[PBE] TiHfSe4 (P-3m1), neutral O at an interstitial site, relative to the pure elements, supercell of 24 atoms (remark: doubtful: it includes the strain energy of another functional's geometry): defect formation energy = -0.65 eV
[PBE+D3(BJ)] silicon monophosphide (SiP), neutral missing P atom (site 1 of 3) in a sheet, periodic cell with 36 atoms: electron work function = 5.03 eV
[r²SCAN] WSSe, atomically thin sheet (remark: doubtful): E_vac − E_VBM = 5.29 eV
[r²SCAN+rVV10] Ge3Bi3Sb2AsSe12, sheet (remark: doubtful): CBM depth below vacuum = 4.76 eV
[AM05] Al2Cu2Pt, slab cut parallel to the (001) plane, thickness ≈ 13 Å, indexed as {110} in the underlying tetragonal cell, Ag substituted for the outermost Cu: density of states within about 0.2 eV of the Fermi energy = 0.313 states/eV per atom
[PBEsol] β-Ge3N4 (P63/m): calculated band gap = 1.69 eV
[SevenNet-0 (machine-learned potential)] MnCo3B4 (Pm): polycrystalline shear modulus in the Voigt-Reuss-Hill approximation = 91.24 GPa, Young's modulus (Voigt–Reuss–Hill average) = 248.1 GPa, highest Gamma-point phonon wavenumber of the calculated cell = 689.5 1/cm, mixing energy relative to CoB and MnB in the Pnma structure = 18.78 meV per atom, Poisson's ratio (Hill) = 0.359, v_L (polycrystal) = 7.563 km/s
[PBEsol] GeSi7 (R3), neutral Si-on-Ge antisite, periodic cell with 32 atoms: density of states within about 0.4 eV of the Fermi energy = 0.134 states/eV per atom